First-principles data

| Formula | Space group | System | Functional | Lattice parameter a [Å] | Unit-cell parameter c [Å] | ρ [g/cm^3] | ⟨dNN⟩ [Å] | Shortest Sn–neighbor distance in the first coordination shell [Å] | Longest Sn–X distance (X = first-shell neighbor) [Å] |
|---|---|---|---|---|---|---|---|---|---|
| VSn3S7Se | P3m1 | +1% biaxial strain in the (0001) plane | rev-vdW-DF2 | 3.658 | 23.16 | 4.395 | 2.561 | 2.586 | 2.688 |